| formula | case | method | remark | shift in electron barrier height (positive if the EWF increases) [eV] |
|---|---|---|---|---|
| interstitial F in a stack of monoclinic HfO2(010) sandwiched between TiN(001) electrodes | N = 9.4×10¹³ cm⁻², 2.0 Å from the electrode's outermost plane at interface 1 | r²SCAN | one site in one model; the defect moves or rebonds away from this site; includes another atom's leaving its site; includes a wider rearrangement of the stack; only its sign was checked against measurements | 0.34 |